Simulation summary

## bare W(110), surface W atom (bonded to 10 W, and to C and O of the adsorbate; 0.1 Å above the adsorbate-free surface's top heavy atom; one of 4 alike) beside the adsorbed product of the step Ru(dmbd)(CO)3 → Ru(dmbd)(CO)2* + CO* (dmbd = 2,3-dimethylbutadiene), coverage 0.88 per nm²
r²SCAN on r²SCAN+rVV10 geometries results
remark: the product may have lower forms
ground-state partial charge on W from Bader analysis: 0.22 e
Bader charge of W with the core hole (hole charge included): -0.34 e
range of initial-state W 4f7/2 core-level shifts among like atoms (max − min): 0.34 eV